Computed values

With r2SCAN, we obtain for AuF6Pt (R-3, no. 148) (pressurized to 4 GPa) a lattice parameter a of 4.947 Å, a crystallographic density Dx of 8.215 g/cm3 and an average nearest-neighbour interatomic distance of 1.981 Å. With CHGNet 0.3.0 (machine-learned potential), we obtain for Ni2Si2Zr (I4/mmm, no. 139) (under biaxial strain of +2% in the (001) plane) a ΔE vs. the undeformed cell of 4.778 meV per atom and an average of the two in-plane principal stresses (tension taken as positive) of 2.305 GPa. With PBEsol, we obtain for Bi4Cd3MgTi4 (Amm2, no. 38) a volume of 22.2 A^3/atom. Calculations on At2ClY (R3m, no. 160) (using the LaClAt2 cell parameters) with r²SCAN+D3(BJ) (remark: doubtful) yield a me* of 0.83 m0. Calculations on ordered Sn0.75Ge0.25Te (P2/c, no. 13) with r2SCAN yield a volume of 31.3 A^3/atom. Calculations on CuInIrTa (F-43m, no. 216) with SCAN yield a calculated minimum direct energy gap of 1.164 eV. Calculations on Ge4Ru (P3_121, no. 152) with PBEsol (remark: doubtful: the average over energy may be far from the value at the Fermi level itself, and can even change the other way) yield a N(E) within ~0.4 eV of EF of 0.422 states/eV per atom. Calculations on Pt3V (Pm-3m, no. 221) (under biaxial strain of +1% in the (001) plane) with PBEsol+DMFT yield a calculated band gap of 0.00 eV.